Calculated properties

Q: What does DFT-LDA give for ScBiFe2O6 (R3, no. 146) (spin polarization neglected) (remark: doubtful)?
A: The E − E_FM (reference started ferromagnetic) is 86.64 meV per Fe atom.